{"formula": "interstitial O near the a-HfO2/a-InGaZnO4 interface", "case": "0.5 Å into the amorphous HfO2 from interface 1, bonded to 1 O + 1 Zn at charge +2, bonded to 1 Hf + 1 In + 1 Zn at charge -2", "xc": "TASK", "remark": "one site in one model; shallow levels aren't counted; includes a wider rearrangement of the stack; the defect moves or rebonds away from this site; its depth differs with its charge", "stable charge state at the VBM of amorphous InGaZnO4 [e]": 0.00, "q at E_F = E_CBM of amorphous InGaZnO4 [e]": -2}
{"formula": "the reaction 2/3 Ru3(CO)12(g) + 6 SiH2I2(g) → Ru2Si3(s) + 3 SiI4(g) + 8 CO(g) + 6 H2(g)", "xc": "RPBE//rev-vdW-DF2", "remark": "this method missed its lab check, putting depositions too far uphill", "reaction energy (electronic) [eV]": 2.90, "reaction free energy at 200 °C with each gas at 1 bar [eV]": -3.73, "reaction free energy at 300 °C with each gas at 1 bar [eV]": -4.98, "reaction free energy at 400 °C with each gas at 1 bar [eV]": -6.22}
{"formula": "gas-phase ion-pair formation e⁻ + SiMe2(OMe) → SiMe2⁺ + OCH3⁻ + e⁻", "xc": "r2SCAN-D4//ωB97X-D3(BJ)", "remark": "not checked against measurements", "minimum energy thermochemically required for the reaction at 0 K [eV]": 9.94}
{"formula": "hydrogenated amorphous silicon carbonitride (SiCN:H) with 39% H (modelled as Si36N22C28H54)", "case": "reaction Si-H + NH3 → Si-NH2 + H2 of one molecule with one Si-H bond, at one 1.49 Å bond picked as typical, with the attacked Si bonded to 1 H and 3 C, and the leaving H to 1 Si", "xc": "PBE0-D3(BJ) on r2SCAN+rVV10 geometries", "remark": "barely checked against measurements; the glass is a bond-switching model; probably about 0.2 eV too low, to judge by coupled cluster on molecules", "transition state energy E_TS (referenced to the free gas and pristine glass) [eV]": 1.66, "reaction barrier measured from the molecule's most stable state beside the bond [eV]": 1.76}